First-principles data

## Si–H bond scission by OH⁻(aq) in the SiGeSn model cluster Si(SiH3)(SnH3)(OH)–H, with 3 extra explicit water molecules and 1 M etchant, via an associative route other than the lowest route identified
PBE0-D3(BJ)/SMD//B3LYP-D4 results
remark: this method missed its lab check
Gibbs free energy barrier at 25 °C (largest rise from the reactants or any preceding minimum): 61.2 kJ mol⁻¹

## F atom loss from gaseous CHFI2 to form CHI2
r²SCAN-D4//ωB97X-D3(BJ) results
remark: not checked against measurements
bond strength (BDE, 0 K): 4.32 eV

## gaseous Ir(C15H27Si)(C6H10) (C15H27Si has SMILES Cc1c(C)c([Si](C)(C)C(C)(C)C)[c-](C)c1C, C6H10 has SMILES C=C(C)C(=C)C), from the crystal with space group P-1, 2 formula units per primitive cell, hypothetical packing copied from the Rh analogue
rev-vdW-DF2 results
permanent dipole moment: 2.11 D
average Ir–C bond length: 2.188 Å

## breakup of adsorbed BOC(CF3)(CHC(CF3)(O)) into surface-bound hfac and one B adatom on the rhodium (211) surface, hfac: hexafluoroacetylacetonate
rev-vdW-DF2 results
remark: this method missed its lab check; the barrier may be too low, as DFT didn't follow the whole path
activation energy from the adsorbed reactant: 1.45 eV